Sb substituting for Mo in WMoSe4 [P-1] (1 in 4) was studied in MACE-MPA-0+D3(BJ) (machine-learned potential), where its energy of substitution equals 3.64 eV.
Within DFT (LDA), Sn substituting for Ga (site 3 of 3) in ordered Ga0.5Al0.5As [No. 156] (substitution level 1/9) (remark: doubtful: it includes the strain energy of another functional's geometry) is found to have an energy of substitution of 1.28 eV.
Sc substituting for Ti in TiNbSiGe [No. 8] (substitution level 1/8) was studied in DFT-PBE, where its energy of substitution equals 0.00 eV.
Within PET-OMat-S (machine-learned potential), S substituting for N in ScAlN2 [R-3m] (1 in 14) is found to have an energy of substitution of 2.26 eV.